Computed values

Compound & Symmetry & Case & Functional & Remark & Result \\
\hline
amorphous Ta$_2$O$_5$ with 4.7 OH/nm² & - & reaction O-H* + Ru(chd)(CO)3 → O-Ru(CO)3(chd·H)* (Ru(chd)(CO)3 = tricarbonyl(1,3-cyclohexadiene)ruthenium), 1.27 nm² surface unit cell, gas-phase pressure of 10 Pa & transition-state theory on r²SCAN+rVV10 & this method missed its lab check on sticking probabilities; one patch of a glass that a learned potential made; other bonds change too; the product can fall back, so it assumes a further step that takes 1 s; the slab has a lower form; with estimated vibrations & lg(r$_{net}$ / s⁻¹) per site, competing pathways excluded, T = 150 °C -7.6; lg(r$_{net}$ / s⁻¹) per site, competing pathways excluded, T = 250 °C -9.1; lg(r$_{net}$ / s⁻¹) per site, competing pathways excluded, T = 350 °C -10.2; lg(r$_{net}$ / s⁻¹) per site, competing pathways excluded, T = 450 °C -11.0 \\
β-Ga$_2$O$_3$ & #12 & (H$_\text{i}$–O$_\text{i}$) defect complex, charge +1, at a 3-fold site of O, C1 symmetry, local vibrational mode: the 2nd highest of 4, a bend or wag of H across its bond to O & r²SCAN & - & harmonic frequency 1281 1/cm; ω$_{harm}$ (80-site cell, 1 k-point) 1283 1/cm; harmonic wavenumber with deuterium substituted for the hydrogen atom of the defect 927 1/cm \\
wurtzite AlN & P63mc & K on Al's site & r²SCAN & - & distance between K and its nearest neighbor N in the -1 charge state 2.27 angstrom; off-center displacement of K (charge state -1) 0.20 angstrom; distance between K and its nearest neighbor N in the -2 charge state 2.36 angstrom; off-center displacement of K (charge state -2) 0.14 angstrom \\
amorphous Al$_2$O$_3$ with 7.2 OH/nm² & - & reaction O-[C4H12NSi]* + AlMe2(OiPr) → O-AlMe(OiPr)* + [C4H12NSi]Me (AlMe2(OiPr) = isopropoxodimethylaluminium) at a full inhibitor layer of bis(dimethylamino)dimethylsilane (bound by SiMe2(NMe2)2 + H* → SiC4H12N* + C2H7N; 1.8 per nm²), less one molecule per cell,, supercell area of 1.11 nm² & r²SCAN+rVV10 & not checked against measurements; one patch of a glass that a learned potential made; other bonds change too; the slab has a lower form & adsorbed-product state energy with respect to the isolated reactants -1.98 eV; ΔE$_{rxn}$ (separated reactants → separated products) -0.98 eV \\